First-principles data

CeRu2CP (space group Cmcm) was studied in r2SCAN, where its principal EFG component Vzz at the Ru site equals 3.02 ×10²¹ V/m², its asymmetry parameter of the electric field gradient at Ru equals 0.91, its Ru quadrupolar coupling constant CQ (absolute value) equals 33.6 MHz, its highest-frequency Ru NQR line equals 9.02 MHz, its principal EFG component Vzz at the C site equals -2.67 ×10²¹ V/m² and its asymmetry parameter of the electric field gradient at C equals 0.36. Within r2SCAN, Cs₃TlV₂O₈ (space group P3̄m1) is found to have an in-plane (ab) hole effective mass of 4.1 m_e and a c-axis hole effective mass of 3.6 m_e. CrVO4-type TiPO₄ (space group Cmcm) was studied in r2SCAN+U, where its energy separation to the next valence band of the same spin equals 0.00 eV. Na2MgMnO4 (space group P2/m) was studied in r2SCAN+U, where its first-order pressure coefficient of the electronic gap equals 26.2 meV/GPa, its calculated slope of Eg versus the natural logarithm of volume equals -3.20 eV, its calculated aV (lowest direct gap) equals -3.86 eV, its logarithmic volume derivative of the magnetic moment equals 0.42 and its bulk modulus B equals 122 GPa. Within r2SCAN shifted to the HSE06 gap, NaAlNb(PO₄)₃ (space group R3c) is found to have a static index of refraction (electronic only) of 1.72, an optical dielectric constant of 2.95, a n at 589 nm of 1.75, a Δn (long-wavelength limit) of 0.005, a birefringence at 589 nm of 0.003 and a constringence of 29. MnPdZn2 (space group I4/mmm) was studied in r2SCAN, where its B0 equals 125 GPa. Within r2SCAN, AlPO4 (space group C2) is found to have a B/G of 0.66, a longitudinal sound velocity of 4.04 km s⁻¹, a speed of sound (transverse waves) of 2.86 km s⁻¹, a Debye velocity of 3.10 km s⁻¹, a ΘD of 365 K and a κph,min of 0.85 W/m-K. Measurements on AlPO4 (α-quartz type, P3121) find a longitudinal speed of sound of 5.29 km/s (298 K, Hill average from single-crystal constants, ultrasonic pulse), a transverse speed of sound of 3.55 km/s (298 K, Hill average from single-crystal constants, ultrasonic pulse) and a Debye temperature of 492.5 K (298 K, from elastic constants, ultrasonic pulse). Sc₂AuGa (space group P4/mmm) was studied in r2SCAN, where its unscreened free-electron (Drude) plasma energy equals 4.55 eV, its smallest principal Drude plasma energy ħω_p equals 4.43 eV, its lowest plasmon frequency equals 12.86 eV, its total solar absorptance of an opaque surface equals 48 %, its daylight transmission at 10 nm thickness equals 32 % and its hyperbolic bandwidth equals 0.00 eV. La2Ni4Ge3Sb (space group P-4m2) was studied in r2SCAN, where its principal EFG component Vzz at the La site equals 4.59 ×10²¹ V/m², its asymmetry parameter of the electric field gradient at La equals 0.30, its La quadrupolar coupling constant CQ (absolute value) equals 22.9 MHz, its highest-frequency La NQR line equals 4.86 MHz, its principal EFG component Vzz at the Sb site equals -20.2 ×10²¹ V/m² and its asymmetry parameter of the electric field gradient at Sb equals 0.00. Within r2SCAN+U, RbNp₂F₈ (space group C2/m) is found to have an avg. Bader vol. (Rb) of 24.4 Å3, an avg. Bader vol. (Np) of 16.6 Å3 and an avg. Bader vol. (F) of 14.6 Å3. Within r2SCAN+rVV10, Rb₃KNa₂Bi₂ (space group P3m1) is found to have an in-plane (ab) electron effective mass of 0.10 m_e and an electron effective mass along the c axis of 0.15 m_e. YBi₂Cu₂O₄Se₂ (space group I4/mmm) was studied in r2SCAN, where its unscreened free-electron (Drude) plasma energy equals 1.87 eV, its smallest principal Drude plasma energy ħω_p equals 0.32 eV, its lowest plasmon frequency equals 1.12 eV, its transparency bandwidth above the plasmon resonance equals 0.84 eV, its total solar absorptance of an opaque surface equals 72 % and its daylight transmission at 10 nm thickness equals 68 %.